Calculated properties

Task: estimate the DFT-LDA result for monoclinic ordered NiPdGe0.5Si1.5 (Pm) (remark: doubtful: it includes the strain energy of another functional's geometry).
Answer: energy of mixing ΔE_mix (reference states: Ni4GeSi3 and Pd4GeSi3, both in space group Pm) 45.09 meV atom⁻¹